formula & symmetry & theory & interband imaginary permittivity ε″ at 3 eV & interband imaginary permittivity ε″ at 5 eV \\
\hline
RhK$_2$Br$_2$Cl$_4$ & I4/mmm & r²SCAN+rVV10 & 5.6 & 3.0 \\
LaYCuAg & P4mm & r²SCAN & 7.5 & 6.7 \\